Zn2CuRh3 (Cmmm); HSE; calculated band gap: 0.0 eV
In2PBi (I-42d), neutral Bi vacancy, 32-atom cell, from the pure elements; DFT-LDA (remark: doubtful: it includes the strain energy of another functional's geometry); formation energy: 2.4 eV